Compound & System & Method & Remark & Stable charge state for E_F from E_V to E_C in In0.5Ga0.5As [e] \\
\hline
As dangling bond (backed by one Al, one Ga and one In) with S in place of the As near the interface of Al2O3 on As-terminated In0.5Ga0.5As(001) & 1.1 Å below the upper Al2O3/As-terminated In0.5Ga0.5As(001) interface (interface 1), in the In0.5Ga0.5As & HISS & one site in one model; shallow levels aren't counted & 0.00 \\